First-principles data

Calculations on Cs3TmO3 in C2/m, No. 12 with DFT-HSE06 (remark: 4f levels left out) yield a calculated band gap of 3.72 eV. Calculations on α-MoCl3 in C2/m, No. 12 with r2SCAN+rVV10 yield a density of 3.70 g/cm³ and a cohesive energy of 3.75 eV/atom. In experiments on it, the density is 3.74 g/cm³ (α). With r2SCAN+rVV10, we obtain for KNaAs2Te2O12 in P312, No. 149 a shear modulus of 41 GPa and a Young's modulus of 104 GPa. With DD-r2SCANH with spin-orbit coupling, we obtain for Na2ZrS3 in C2/m an excess of the least direct gap over the band gap by DD-r2SCANH of 0.17 eV. With DFT-PBE, we obtain for BaAu2 in Pnma, No. 62 a calculated band gap of 0.00 eV. Calculations on KMn2CrO6 in Cmcm with r2SCAN+U yield a formation energy of -2.09 eV per atom. Calculations on AcPt2Ge2 in I4/mmm, No. 139 with DFT-r2SCAN yield a formation energy of -0.95 eV per atom. Calculations on FeCr2Te4 in C2/m, No. 12 with DFT-r2SCAN yield a density of 6.51 g/cm³, an energy above competing phases of 52 meV/atom, a cohesive energy of 3.27 eV/atom and a states at Fermi level of 0.30 per eV per atom. Calculations on TlF2 in P21/c, No. 14 with r2SCAN+rVV10 yield a formation energy of -2.02 eV per atom. Calculations on Tl2TiO3 in Pnma, No. 62 with r2SCAN+rVV10 yield a calculated least direct gap of 2.47 eV. Calculations on Li2ZnB2O5 in P1, No. 1 with DFT-HSE06 yield a calculated band gap of 6.06 eV. Calculations on EuIrPt in Imma, No. 74 with DFT-r2SCAN yield a calculated band gap of 0.00 eV. Calculations on Ca4Rh5Pt3 in R-3m, No. 166 with DFT-PBE yield a volume of 18.4 Å³ per atom. Calculations on FeScO3 in R-3, No. 148 with r2SCAN+U yield a density of 4.51 g/cm³ and an energy above competing phases of 58 meV/atom. Calculations on LuHgAsTe in P3m1, No. 156 with r2SCAN+rVV10 yield a bulk modulus of 60 GPa. With DFT-r2SCAN, we obtain for MnSiN2 in I-42d, No. 122 a calculated least direct gap of 2.39 eV. Calculations on LaAuS2 in P63/mmc, No. 194 with DFT-r2SCAN yield a density of 5.33 g/cm³, an energy above competing phases of 92 meV/atom and a cohesive energy of 4.84 eV/atom. Calculations on NaMgBO3 in C2/c, No. 15 with DFT-HSE06 yield a calculated least direct gap of 5.54 eV, a density of 2.94 g/cm³ and an energy above competing phases of 3 meV/atom. With DFT-r2SCAN, we obtain for ThIn in Pbcm, No. 57 a magnetic moment of 0.00 μB per atom. Calculations on NaCuMn3Se4 in Cm, No. 8 with DFT-r2SCAN yield a density of 4.33 g/cm³ and a cohesive energy of 3.62 eV/atom. Calculations on ScAlSe3 in C2/m, No. 12 with DFT-r2SCAN yield a bulk modulus of 61 GPa. With r2SCAN+rVV10, we obtain for CdNb2O6 in C2/m, No. 12 a formation energy of -2.62 eV per atom. With r2SCAN+U+rVV10, we obtain for Rb2NiFeCl6 in P4/mmm, No. 123 a largest atomic moment of 3.56 μB, a magnetisation of 0.00 T and a lead of parallel spins over the best other order of -101 meV per magnetic atom. Calculations on K3Ir2O7 in I4/mmm with DFT-r2SCAN yield a largest atomic moment of 0.86 μB, a magnetisation of 0.00 T and a size of the spin polarisation at Fermi level of 0.0 %.